First-principles data

Crystal; System; Method; Remark; Quadrupole coupling C_Q of ²H [MHz]; Field-gradient asymmetry η
low-density a-InGaZnO4 (ρ = 5.53 g/cm³); "H atom (of a hydroxyl; nearest O at 0.993 and 1.74 Å; its O has Zn at 2.09 Å (which has 4 O), Ga at 2.11 Å (5 O), In at 2.15 Å (5 O)) at interstitial H (charge +1; as a hydroxyl; nearest metals Zn at 2.5 Å, In at 2.6 Å, Zn at 2.6 Å, Ga at 2.7 Å and Zn at 2.9 Å)"; HSE06 on r2SCAN geometries; "such values missed their lab check, which had only other elements; a learned potential made the glass; the structure isn't a minimum in HSE06; includes a lasting rearrangement of the glass"; 0.216; 0.08